DFT results

Calculations on a single Sn adatom on clean NiSi(010) (Pnma setting with b as the shortest axis) with transition-state theory on RPBE with r2SCAN+rVV10's prefactor (remark: the same calculation in r2SCAN+rVV10 missed its lab check on barriers; probably depends on the cell's size; the thin slab distorts; the surface is metastable, as it has a lower form) yield a rate per path of hopping in the second easiest direction (25 °C) of 4.2 s⁻¹, a rate per path of hopping in the second easiest direction (100 °C) of 980 s⁻¹, a rate per path of hopping in the second easiest direction (250 °C) of 490000 s⁻¹ and a rate per path of hopping in the second easiest direction (400 °C) of 1.5e+07 s⁻¹.
With transition-state theory on RPBE with r2SCAN+rVV10's prefactor, we obtain for a single adsorbed titanium atom on (110)-oriented copper strained 1.5% in biaxial tension (remark: not checked against measurements; the adatom is metastable, as it's lower once it enters or rearranges the surface) a rate per path of hopping in the second easiest direction (25 °C) of 2.9e-12 s⁻¹, a rate per path of hopping in the second easiest direction (100 °C) of 2.1e-07 s⁻¹, a rate per path of hopping in the second easiest direction (250 °C) of 0.070 s⁻¹ and a rate per path of hopping in the second easiest direction (400 °C) of 81 s⁻¹.
Calculations on Zr₁ on the siloxane-bridged α-quartz SiO₂(0001) surface with transition-state theory on HSE06//r2SCAN+rVV10 with r2SCAN+rVV10's prefactor (remark: the same calculation in r2SCAN+rVV10 missed its lab check on barriers; only a scale, as the barrier is under 3 kT) yield a rate per path of hopping in the second easiest direction (25 °C) of 5.7e+11 s⁻¹, a rate per path of hopping in the second easiest direction (100 °C) of 7.9e+11 s⁻¹, a rate per path of hopping in the second easiest direction (250 °C) of 1.2e+12 s⁻¹ and a rate per path of hopping in the second easiest direction (400 °C) of 1.4e+12 s⁻¹.
Calculations on an O adatom on bare InP(110) with transition-state theory on r2SCAN+rVV10 (remark: this method missed its lab check on barriers) yield a rate per path of hopping in the second easiest direction (25 °C) of 3.8e-25 s⁻¹, a rate per path of hopping in the second easiest direction (100 °C) of 1.1e-17 s⁻¹, a rate per path of hopping in the second easiest direction (250 °C) of 3.7e-09 s⁻¹ and a rate per path of hopping in the second easiest direction (400 °C) of 0.00020 s⁻¹.
With transition-state theory on PBEsol with r2SCAN+rVV10's prefactor, we obtain for a single Ag adatom on bare monoclinic HfO2(-111) (remark: the same calculation in r2SCAN+rVV10 missed its lab check on barriers) a rate per path of hopping in the second easiest direction (25 °C) of 2.7e+07 s⁻¹, a rate per path of hopping in the second easiest direction (100 °C) of 2.8e+08 s⁻¹, a rate per path of hopping in the second easiest direction (250 °C) of 4e+09 s⁻¹ and a rate per path of hopping in the second easiest direction (400 °C) of 1.7e+10 s⁻¹.
With transition-state theory on HSE06//r2SCAN+rVV10 with r2SCAN+rVV10's prefactor, we obtain for a single O adatom on bare anatase TiO2(101) (remark: the same calculation in r2SCAN+rVV10 missed its lab check on barriers) a rate per path of hopping in the second easiest direction (25 °C) of 8.6e-17 s⁻¹, a rate per path of hopping in the second easiest direction (100 °C) of 6.3e-11 s⁻¹, a rate per path of hopping in the second easiest direction (250 °C) of 0.00031 s⁻¹ and a rate per path of hopping in the second easiest direction (400 °C) of 1.6 s⁻¹.
Calculations on a silicon adatom on rhodium (110) with transition-state theory on RPBE with PBEsol's prefactor (remark: the same calculation in r2SCAN+rVV10 missed its lab check on barriers) yield a rate per path of hopping in the second easiest direction (25 °C) of 1.1e-09 s⁻¹, a rate per path of hopping in the second easiest direction (100 °C) of 2.3e-05 s⁻¹, a rate per path of hopping in the second easiest direction (250 °C) of 2.0 s⁻¹ and a rate per path of hopping in the second easiest direction (400 °C) of 1100 s⁻¹.
Calculations on a gold adatom on aluminum (110) with transition-state theory on PBEsol with r2SCAN+rVV10's prefactor (remark: the same calculation in r2SCAN+rVV10 missed its lab check on barriers) yield a rate per path of hopping in the second easiest direction (25 °C) of 4.7e-08 s⁻¹, a rate per path of hopping in the second easiest direction (100 °C) of 0.00044 s⁻¹, a rate per path of hopping in the second easiest direction (250 °C) of 15 s⁻¹ and a rate per path of hopping in the second easiest direction (400 °C) of 4700 s⁻¹.
With transition-state theory on HSE06//r2SCAN+rVV10 with r2SCAN+rVV10's prefactor, we obtain for a Na adatom on bare InAs(110) (remark: the same calculation in r2SCAN+rVV10 missed its lab check on barriers) a rate per path of hopping in the second easiest direction (25 °C) of 560 s⁻¹, a rate per path of hopping in the second easiest direction (100 °C) of 51000 s⁻¹, a rate per path of hopping in the second easiest direction (250 °C) of 8.6e+06 s⁻¹ and a rate per path of hopping in the second easiest direction (400 °C) of 1.5e+08 s⁻¹.
Calculations on a single Nb adatom on Ru(10-10) with transition-state theory on RPBE with PBEsol's prefactor (remark: the same calculation in r2SCAN+rVV10 missed its lab check on barriers; the program warned about an electronic state; the slab's magnetism may be an artefact) yield a rate per path of hopping in the second easiest direction (25 °C) of 1.4e-06 s⁻¹, a rate per path of hopping in the second easiest direction (100 °C) of 0.0060 s⁻¹, a rate per path of hopping in the second easiest direction (250 °C) of 82 s⁻¹ and a rate per path of hopping in the second easiest direction (400 °C) of 16000 s⁻¹.
Calculations on a F adatom on bare RuAl(110) with transition-state theory on RPBE with rev-vdW-DF2's prefactor (remark: the same calculation in r2SCAN+rVV10 missed its lab check on barriers) yield a rate per path of hopping in the second easiest direction (25 °C) of 360 s⁻¹, a rate per path of hopping in the second easiest direction (100 °C) of 33000 s⁻¹, a rate per path of hopping in the second easiest direction (250 °C) of 5.6e+06 s⁻¹ and a rate per path of hopping in the second easiest direction (400 °C) of 9.7e+07 s⁻¹.
With transition-state theory on RPBE with PBEsol's prefactor, we obtain for a nickel adatom on tungsten (211) (remark: the same calculation in r2SCAN+rVV10 missed its lab check on barriers) a rate per path of hopping in the second easiest direction (25 °C) of 3.6e-05 s⁻¹, a rate per path of hopping in the second easiest direction (100 °C) of 0.087 s⁻¹, a rate per path of hopping in the second easiest direction (250 °C) of 630 s⁻¹ and a rate per path of hopping in the second easiest direction (400 °C) of 86000 s⁻¹.